Calculated properties

| formula | system | method | remark | ground-state partial charge on Nb from Bader analysis [e] |
|---|---|---|---|---|
| amorphous HfO$_{2}$ surface with OH at an areal density of 6.7 nm⁻² | Nb atom (bonded to 5 Cl, and to O of the surface) of intact adsorbed NbCl5, coverage 0.84 per nm² | r²SCAN on r²SCAN+rVV10 geometries | one small patch, and a learned potential made the glass; a bond of the surface opens | 2.50 |